First-principles data

[HSE06 hybrid DFT] Cs4Mg2SnSi (space group Amm2): volume = 45.5 Å³/atom
[DFT (PBEsol)] VTa8 (space group I4/mmm), lattice fixed to that of VMo8: bulk modulus = 328 GPa
[DFT (PBEsol)] CaZn2Ga (space group R-3m): volume = 20.1 Å³/atom
[TPSSh] LiMnBi (space group P4/nmm): net magnetic moment = 0.00 μB/atom
[r2SCAN meta-GGA] BaSr2Hg4 (space group Immm), -1.5% biaxial strain in the (001) plane: volume = 32.5 Å³/atom
[PET-OMat-S (machine-learned potential)] Cd3Hg5Se4Te4 (space group R3m): bulk modulus = 37 GPa
[r2SCAN-L] Zr3N (space group P6322) (remark: doubtful: the average over energy may be far from the value at the Fermi level itself, and can even change the other way): density of states within about 0.2 eV of the Fermi level = 0.599 states/eV per atom
[HSE06 hybrid DFT] orthorhombic inverse perovskite Ca3SiO (space group Pnma), +0.5% isotropic strain within the (010) plane: longest distance from O to its first shell of neighbours = 2.378 Å, strain normal to the (010) plane = -0.193 %